CCSD(T)//ωB97X-D3(BJ) gives the gas-phase dissociative electron attachment e⁻ + SbCl3(PMe3) → SbCl2(PMe3) + Cl⁻ (remark: not checked against measurements) an E$_{th}$ (thermochemical, 0 K) of -0.23 eV.
CCSD(T)//ωB97X-D3(BJ) predicts that the gas-phase dissociative electron attachment e⁻ + AuMe(PF3) → AuMe + PF3⁻ (remark: not checked against measurements) has an E$_{th}$ (thermochemical, 0 K) of 1.87 eV.